Calculations on Ag3SbF12 (P-1) with PBEsol+U yield a maximum polar-mode LO frequency ωLO of 663 cm^-1.
Calculations on InRhO3 (Pnma) with r²SCAN yield a maximum polar-mode LO frequency ωLO of 691 cm^-1.
With r²SCAN, we obtain for Sm3SbO3 (C2/m) a maximum polar-mode LO frequency ωLO of 564 cm^-1.
With r2SCAN and r2SCAN+rVV10, we obtain for C24H20BRb (I-42m) a maximum polar-mode LO frequency ωLO of 3168 cm^-1.
Calculations on Ca(NH3)2(BH4)2 (Pbcn) with r2SCAN and r2SCAN+rVV10 yield a maximum polar-mode LO frequency ωLO of 3542 cm^-1.
Calculations on K3SbS4 (I-43m) with r2SCAN and r2SCAN+rVV10 yield a maximum polar-mode LO frequency ωLO of 378 cm^-1.
With r2SCAN and r2SCAN+rVV10, we obtain for CaGa2Te4 (Cccm) a maximum polar-mode LO frequency ωLO of 225 cm^-1.
Calculations on 2H-CuAlO2 (P63/mmc) with r²SCAN yield a maximum polar-mode LO frequency ωLO of 881 cm^-1.
Calculations on Fe2Pd(P2O7)2 (P21/c) with r2SCAN+U and HSE06 yield a maximum polar-mode LO frequency ωLO of 1311 cm^-1.
Calculations on FeTaO4 (P2/c) with r2SCAN+U and HSE06 yield a maximum polar-mode LO frequency ωLO of 828 cm^-1.
Calculations on Bi2MgTe4 (R-3m) with r2SCAN and r2SCAN+rVV10 yield a maximum polar-mode LO frequency ωLO of 238 cm^-1.
Calculations on marcasite-type OsTe2 with r²SCAN yield a maximum polar-mode LO frequency ωLO of 237 cm^-1.
Calculations on Ca4AsNTe (Cmcm) with r2SCAN and r2SCAN+rVV10 yield a maximum polar-mode LO frequency ωLO of 486 cm^-1.
Calculations on SrCa4P8 (C2/m) with r²SCAN yield a maximum polar-mode LO frequency ωLO of 493 cm^-1.
Calculations on KSbO2 (C2/c) with r²SCAN yield a maximum polar-mode LO frequency ωLO of 657 cm^-1.
With r2SCAN+U and HSE06, we obtain for Mg6ZnVO8 (P4/mmm) a maximum polar-mode LO frequency ωLO of 696 cm^-1.
With r2SCAN+U and HSE06, we obtain for MnGeO4 (Cmmm) a maximum polar-mode LO frequency ωLO of 826 cm^-1.
Calculations on AlVMoO7 (Pnma) with r²SCAN yield a maximum polar-mode LO frequency ωLO of 1093 cm^-1.
With r2SCAN and r2SCAN+rVV10, we obtain for C6H4CdN4S2 (P21/m) a maximum polar-mode LO frequency ωLO of 3192 cm^-1.
Calculations on CaBi6O4(PO4)4 (P-1) with r²SCAN yield a maximum polar-mode LO frequency ωLO of 1119 cm^-1.
Calculations on CaAgRhF6 (P42nm) with r²SCAN (remark: has imaginary modes) yield a maximum polar-mode LO frequency ωLO of 561 cm^-1.
Calculations on AlVMoO6 (P42nm) with r2SCAN+U and HSE06 yield a maximum polar-mode LO frequency ωLO of 864 cm^-1.
With r2SCAN+U and HSE06, we obtain for GaVF4 (C2/c) a maximum polar-mode LO frequency ωLO of 625 cm^-1.
With r2SCAN and r2SCAN+rVV10, we obtain for PbO (Pmn21) a maximum polar-mode LO frequency ωLO of 535 cm^-1.